First-principles data

bare Ru(0001), tricarbonyl(2,3-dimethylbutadiene)ruthenium adsorbed on a full inhibitor layer of butanal (bound by butanal → C4H7O* + ½ H2; 3.8 per nm²), 1.57 nm² cell
functional: rev-vdW-DF2//r2SCAN+rVV10
remark: not checked against measurements
molecular adsorption energy (negative if bound): -0.50 eV

HfCl4 adsorbed on fluorinated bixbyite In2O3(111), with 10.1 F per nm², coverage 0.56 per nm², intact
functional: ωB97M-V//r2SCAN+rVV10
remark: not checked against measurements; one of several forms of this termination; a bond of the surface opens
adsorption energy, defined as E(adsorbate/surface) − E(surface) − E(free adsorbate): -2.62 eV

InGaZnO4 (R3m) with Nb on 6.25% of the Ga sites (7.7×10²⁰ cm⁻³), crystal with Ga and Zn in separate layers, periodic array of neutral dopants, at the undoped r2SCAN lattice, site symmetry m, no spin-orbit coupling
functional: LAK on r2SCAN geometries
remark: not checked against measurements; another form is close in energy, and other methods may prefer it
Fermi level relative to the conduction band minimum in the rigid-band model of the undoped host with the same number of electrons: 0.971 eV
electronic density of states at EF from the undoped band structure, rigidly filled with the same number of conduction electrons: 1.5e+21 per eV per cm³

amorphous InGaZnO_x (In/Ga/Zn molar ratio 5/1/6), In atom (neighbours O at 2.04, 2.06, 2.06 and 2.06 Å; nearest metal Zn at 3.08 Å; 2.31 Å from the defect) at an O vacancy (charge +2; the missing O was bonded to 2 In and 2 Zn; nearest metals In at 2.2 Å, Zn at 2.2 Å, Zn at 2.2 Å, In at 2.3 Å and Zn at 3.6 Å)
functional: HSE06 ΔSCF on r2SCAN geometries
remark: not checked against measurements; a learned potential made the glass; includes a lasting rearrangement of the glass; without the cell's charged background, about 0.2 eV higher per unit of positive charge
ΔEB(In 3d) with respect to the pristine-film In average: 0.07 eV

Cl_O defect in a-In-Ga-O (In/Ga = 3/1)
functional: DD-PBE0
remark: a learned potential made the glass; not checked against measurements
site-to-site spread (1σ) in the reaction energy of filling V_O from ½Cl2 (empty q = +2, filled q = +1, EF at the CBM): 0.48 eV

Ce-doped polar orthorhombic (Pca2_1) HfO2 with Ce on 6.25% of cation sites, the dopants filling adjacent cation planes normal to the polar phase's c axis in turn, no applied stress or strain, modeled with a Hf30Ce2O64 cell
functional: HSE06 on r2SCAN+rVV10 geometries
remark: not checked against measurements
calculated band gap (counting any defect levels): 4.02 eV

amorphous InGaZnO4, O atom (neighbours In at 2.04 Å (which has 4 O), In at 2.06 Å (5 O), In at 2.24 Å (6 O); 3.23 Å from the defect) at an O vacancy (charge +1; the missing O was bonded to 3 In and 1 Zn; nearest metals Zn at 1.8 Å, In at 2.0 Å, In at 2.3 Å, In at 2.5 Å and Ga at 3.6 Å)
functional: HSE06 on r2SCAN geometries
remark: a learned potential made the glass; this form is never the stable one in HSE06
s-projected atomic spin population (PAW sphere): 0.005 electrons
α minus β p-electron population in the atom's PAW sphere: 0.058 electrons

amorphous In-Ga-Zn oxide (In:Ga:Zn = 3:1:2), O atom (bonded to 3 In and 1 Zn; 2.81 Å from the defect) at an O vacancy holding one H (charge +1; as H on metal; the missing O was bonded to 4 In; nearest metals In at 2.1 Å, In at 2.3 Å, In at 2.3 Å, In at 2.5 Å and Ga at 3.5 Å)
functional: LAK on r2SCAN geometries
remark: such values missed their lab check; a learned potential made the glass
¹⁷O C_Q: 3.60 MHz

gas-phase dissociative ionization e⁻ + ZnH(OMe) → ZnH⁺ + OCH3 + 2 e⁻
functional: r2SCAN-D4//ωB97X-D3(BJ)
remark: not checked against measurements
thermodynamic threshold energy at 0 K: 11.59 eV

the gas-phase dissociative ionization e⁻ + ReBr3 → ReBr2⁺ + Br + 2 e⁻
functional: r2SCAN-D4//ωB97X-D3(BJ)
remark: not checked against measurements
thermodynamic threshold energy at 0 K: 11.43 eV

single molybdenum atom substituted into the rhodium lattice 4.0 Å beneath the (110) face
functional: RPBE on rescaled rev-vdW-DF2 geometries
remark: the same calculation in rev-vdW-DF2 missed its lab check on pure metals
formation energy of substitutional Mo on the Rh site (referenced to the elemental solids): -1.07 eV
ΔE_seg (this site minus the equivalent site at 5.2 Å depth): -0.09 eV

Zr–N bond breaking by OH⁻(aq) in the Zr(OH)3-NHZr(OH)3 cluster model of an oxidized Zr nitride surface, with 3 extra water molecules treated explicitly, 1 mol L⁻¹ etchant, via hydrolysis
functional: ωB97M-V/SMD//B3LYP-D4
remark: this method missed its lab check; includes the metal's uptake of water; the metal may hold too few waters; forms with a further bridge, which can be much lower, were left out
Gibbs free energy of association of the separated reactants into the reactant complex at 25 °C: -162.7 kJ mol⁻¹
Gibbs energy ΔG of the post-reactive complex relative to the reactants at infinite separation (25 °C): -190.3 kJ mol⁻¹

substitutional As on one Al site 4.7 Å below the Al-terminated θ-CuAl2(001) surface
functional: rev-vdW-DF2
remark: this method missed its lab check on pure metals
reaction energy of As-for-Al substitution by AsH3 gas, with 3/2 H2(g) and solid Al as by-products: -0.29 eV

isolated slab with 2 metal-atom layers built from bulk ferroelectric Pca21 HfO2 in the (100) orientation, polar axis ∥ c, double-sided H2O adsorption at 2 per 25 Å² per face
functional: r2SCAN on r2SCAN+rVV10 geometries
remark: not checked against measurements; sensitive to the arrangement of H
magnitude of the vacuum-level step across the film: 0.00 eV

the transition state of the gas-phase protolysis TiI4 + CH3CH(CH3)OH → Ti(CH3CH(CH3)O)I3 + HI, singlet path
functional: ωB97X-D3(BJ)
breaking Ti–I bond length: 3.13 Å
Ti–I Mayer BO (bond being broken): 0.42
breaking H–O bond length: 1.35 Å
H–O Mayer BO (bond being broken): 0.24
interatomic distance R(Ti-O) of the incipient bond: 1.84 Å
Mayer bond index for the forming Ti-O bond: 0.82

cleavage of the AlCl–SH bond in gas-phase AlCl(SH)
functional: CCSD(T)//ωB97X-D3(BJ)
remark: not checked against measurements
BDE at 0 K: 1.98 eV